## wurtzite AlN [P63mc], Ca on Al's site next to a vacancy of N, net spin 0 μB at charge +2 and 1 μB at charge +1
r2SCAN results
remark: this method missed its lab check
double donor level (+/2+) above E_v: 0.82 eV
double donor level (+/2+) below E_c: 4.09 eV